First-principles data

Na2CrSiO4(CO3) in P2_1/m by HSE06 => size of the largest magnetic moment inside any chromium atomic sphere 1.70 μ_B
Mn2InGaO6 in R3 by HSE06 => size of the largest magnetic moment inside any manganese atomic sphere 4.10 μ_B
Mn(HSO4)2·H2O in P2_1/c by HSE06 => size of the largest magnetic moment inside any manganese atomic sphere 4.30 μ_B
MgMn(CO3)2 in R-3 by HSE06 => size of the largest magnetic moment inside any manganese atomic sphere 4.33 μ_B
MgNiMn3O8 in R-3m by HSE06 => size of the largest magnetic moment inside any manganese atomic sphere 2.70 μ_B, size of the largest magnetic moment inside any nickel atomic sphere 1.71 μ_B
Ba2TiAs3 in Cmcm by HSE06 => size of the largest magnetic moment inside any titanium atomic sphere 0.21 μ_B
OsOCl3 in P4_2/mnm by HSE06 => size of the largest magnetic moment inside any osmium atomic sphere 1.02 μ_B, size of the largest magnetic moment inside any chlorine atomic sphere 0.12 μ_B
RbSrCrCl6 in P-31c by HSE06 => size of the largest magnetic moment inside any chromium atomic sphere 2.78 μ_B
Ag3ZnF7 in Cm by HSE06 => size of the largest magnetic moment inside any silver atomic sphere 0.60 μ_B, size of the largest magnetic moment inside any fluorine atomic sphere 0.11 μ_B
LaPtO3 in P2_1/m by HSE06 => size of the largest magnetic moment inside any platinum atomic sphere 0.43 μ_B, size of the largest magnetic moment inside any oxygen atomic sphere 0.14 μ_B
CaLaCr2O6 in Pmn2_1 by HSE06 => size of the largest magnetic moment inside any chromium atomic sphere 2.35 μ_B
Sr2NiRuO6 in P4/mnc by HSE06 => size of the largest magnetic moment inside any nickel atomic sphere 1.72 μ_B, size of the largest magnetic moment inside any ruthenium atomic sphere 1.10 μ_B, size of the largest magnetic moment inside any oxygen atomic sphere 0.21 μ_B
Mn3Ti3Te2O16 in Cm by HSE06 => size of the largest magnetic moment inside any manganese atomic sphere 4.12 μ_B
Mn5Nb(PO4)6 in P1 by HSE06 => size of the largest magnetic moment inside any manganese atomic sphere 4.27 μ_B
Cr2UO6 in P-31m by HSE06 => size of the largest magnetic moment inside any chromium atomic sphere 2.40 μ_B
MnZr2TaO8 in C2/m by HSE06 => size of the largest magnetic moment inside any manganese atomic sphere 3.40 μ_B